DFT results

Formula, Symmetry, Theory, Remark, Calculated direct gap Eg^dir [eV]
Ca2Cu3O5, "Cmmm, no. 65", HSE06, -, 3.33
CaNd2Po4, "P2/m, no. 10", HSE06, 4f levels left out, 0.82